We ran r2SCAN on Cd3TeS2 [Cmc21] (+2.4% uniaxial strain along [100]) and found that its energy relative to the unstrained structure is 2.056 meV atom⁻¹ and its stress along the uniaxial loading direction (positive for tension) is 1.039 GPa.